compound	symmetry	system	method	remark	engineering shear strain at peak shear stress [%]
cubic cadmium telluride (CdTe)	F-43m	(001)[110] shear loading, all other σij = 0	r²SCAN	not checked against measurements	33.7
cubic cobalt aluminide (CoAl)	Pm-3m	(123)[-1-11] shear loading, all other σij = 0	PBEsol	not checked against measurements	35
orthorhombic hafnium disilicide (HfSi2)	Cmcm	C49, cell axes c < a < b, shear loading in the (100)[001] system with the other stress components held at zero	RPBE	not checked against measurements; in r2SCAN an instability sets in before the peak	24.5
cubic silicon carbide (SiC)	F-43m	(001)[110] shear loading, all other σij = 0	PBEsol	not checked against measurements	29.8